## cleavage of the indium-nitrogen (In-N) bond of the InN model cluster In(OH)2(H2O)-NHIn(OH)2(H2O) by H2O2 in water, the O-O bond of H2O2 remaining whole, 3 added explicit waters, c(etchant) = 1 mol/L, via initial addition of the new group to the metal
r2SCAN-D4/SMD//B3LYP-D4 results
remark: this method missed its lab check; includes the metal's uptake of water; the metal may hold too few waters; forms with a further bridge, which can be much lower, were left out
Gibbs energy of the first transition state relative to the separated reactants (In-O forms and H transfer, 25 °C): -39.5 kJ/mol
Gibbs energy of the intermediate relative to the separated reactants (with the bond whole and a new group other than water on the metal, 25 °C): -52.6 kJ/mol
Gibbs energy of the second transition state relative to the separated reactants (In-N breaks, 25 °C): 0.8 kJ/mol
Gibbs energy of the product complex relative to the separated reactants (25 °C): -69.6 kJ/mol

## aqueous oxidation of the Si-Si bond of SiH2(NH2)-SiH3 (a cluster model of silicon-rich nitride) by peracetic acid, stepwise oxidative pathway, 1 M etchant, 3 added explicit waters
LC-ωPBE-D3(BJ)/SMD//B3LYP-D4 results
remark: this method missed its lab check; no saddle was found, so a constrained structure stands in for it
Gibbs energy of the first transition state relative to the separated reactants (Si-O forms, 25 °C): 22.5 kJ/mol

## the aqueous oxidation of the Ge-Si bond of GeH2F-SiH3 (a cluster model of SiGe) by H2O2, 3 further explicit waters, etchant at 1 mol/L, multistep oxidation
ωB97M-V/SMD//B3LYP-D4 results
remark: this method missed its lab check; in ωB97M-V/SMD it lies below a neighboring minimum, so is no barrier from that side
Gibbs energy of the first transition state relative to the separated reactants (Si-O forms and H transfer, 25 °C): 66.2 kJ/mol

## the aqueous oxidation of the Ge-Ge bond of Ge(GeH3)2(OH)-GeH3 (a cluster model of germanium) by peracetic acid with HF, 3 further explicit waters, etchant at 1 mol/L, its parts already together, multistep oxidation
r2SCAN-D4/SMD//B3LYP-D4 results
remark: this method missed its lab check; no saddle was found, so a constrained structure stands in for it
Gibbs energy of the first transition state relative to the separated reactants (Ge-O forms and H transfer, 25 °C): 55.5 kJ/mol

## the aqueous oxidation of the Si-Ge bond of SiF3-Ge(SiH3)3 (a cluster model of SiGe) by HO2⁻, 3 further explicit waters, etchant at 1 mol/L, multistep oxidation
PBE0-D3(BJ)/SMD//B3LYP-D4 results
remark: this method missed its lab check; no saddle was found, so a constrained structure stands in for it
Gibbs energy of the first transition state relative to the separated reactants (Si-O forms, 25 °C): 23.7 kJ/mol

## aqueous cleavage of the Si-N bond of Si(SiH3)2(NH2)-NHSiH3 (a cluster model of silicon-rich nitride) by water (helped by H3PO4), associative attack at 1 molar etchant, with 3 more water molecules included explicitly
r2SCAN-D4/SMD//B3LYP-D4 results
remark: this method missed its lab check; no saddle was found, so a constrained structure stands in for it
Gibbs energy of the first transition state relative to the separated reactants (Si-O forms, 25 °C): 16.6 kJ/mol
Gibbs energy of the sixth transition state relative to the separated reactants (Si-N breaks, 25 °C): -11.9 kJ/mol

## H2SO4-mediated Si–O bond scission in the SiO2 model cluster SiF3-OSiH3 in water, 3 additional explicit water molecules, 1 M preassociated etchant, associative pathway
LC-ωPBE-D3(BJ)/SMD//B3LYP-D4 results
remark: this method missed its lab check
Gibbs energy of the first transition state relative to the separated reactants (Si-O forms, 25 °C): 41.6 kJ/mol
Gibbs energy of the first intermediate relative to the separated reactants (adduct, 25 °C): 37.0 kJ/mol

## aqueous cleavage of the Si-C bond of SiF3-CH=CH2 (a cluster model of a low-k film, as made or after a plasma) by acid hydrolysis with H3O⁺, associative attack at 1 molar etchant, with 3 more water molecules included explicitly
DLPNO-CCSD(T)/CBS//B3LYP-D4 plus ωB97M-V/SMD solvation results
remark: this method missed its lab check; no saddle was found, so a constrained structure stands in for it; in ωB97M-V/SMD it lies below a neighboring minimum, so is no barrier from that side; probably too high, as the hydronium must stay beside the bond
Gibbs energy of the first transition state relative to the separated reactants (Si-O forms, 25 °C): 56.2 kJ/mol